r2SCAN+rVV10 predicts that a surface Ge atom (bonded to 3 Ge, and to Cl of the adsorbate; 0.6 Å below the adsorbate-free surface's top heavy atom) beside intact adsorbed BCl3 on Ge(100)-p(2×2) (clean, buckled dimers) (θ = 0.78 nm⁻²) (remark: partly dissociated, with a bond stretched by over 18%; at best metastable, as a reacted form is lower) has a shortest Ge-Ge bond distance of 2.44 Å, an upper end of the Ge–Ge bond-length range of 2.58 Å and a d(Ge–Cl_ads) of 2.43 Å.